Computed values

At the r²SCAN-D4/SMD//B3LYP-D4 level, the wet-etch step in which aqueous F⁻ breaks the Si-Ge bond of the SiGe cluster model Si(SiH₃)₂(OH)-GeH₃ (extra explicit waters: 3, etchant: 1 M, mechanism: associative) (remark: this method missed its lab check; the change with temperature is unreliable; a lower path may exist; ωB97M-V's barriers for Ge and SiGe are far above those from measured etch rates) shows a log10 of the Eyring rate per bond in s⁻¹ (80 °C, 1 mol/L of etchant) of 4.3.